polar orthorhombic (Pca21) Hf0.5Zr0.5O2 with Ho on 18.8% of the cation sites and compensating vacancies on 4.69% of the O sites, fully relaxed, single Hf13Zr13Ho6O61 SQS by r2SCAN+rVV10 (remark: the polar phase is strongly distorted; a more distorted form of the stress-free polar phase is lower) → ECN of Ho 6.7, average first-shell bond length of Ho 2.282 Å, ECN of Hf 6.5, average first-shell bond length of Hf 2.123 Å, ECN of Zr 6.4, average first-shell bond length of Zr 2.137 Å